{"compound": "MgZnGa", "space_group": "P-6m2", "system": "(11-20) surface, 8.7 Å film", "method": "HSE06", "work function [eV]": 4.24}
{"compound": "monoclinic Pd₅PtB₄", "space_group": "#5", "method": "HSE06", "formation energy [eV/atom]": -0.28}
{"compound": "tetragonal V₅W₃Pd₄", "space_group": "#107", "method": "PBEsol", "bulk modulus [GPa]": 226}
{"compound": "BaCa4Te5", "space_group": "C2/m", "system": "(100) surface, 13.1 Å film", "method": "HSE06", "computed smallest direct gap [eV]": 2.022}